DFT results

Task: estimate the HSE06 result for Ba on Hf's site next to Nb on Hf's site in monoclinic HfO2 in P21/c (charge -2, spin 1/2, about C1 symmetry, nucleus: Hf with 7 O at 2.05 to 2.25 Å, 3.49 Å from the atom with the most spin) (remark: hardly checked against measurements for such a metal; the isotropic part lacks core polarization).
Answer: smallest-magnitude principal value of the ¹⁷⁷Hf hyperfine tensor 6.75 MHz, ¹⁷⁷Hf A-tensor eigenvalue of intermediate magnitude 7.23 MHz and ¹⁷⁷Hf A-tensor eigenvalue of largest magnitude 7.89 MHz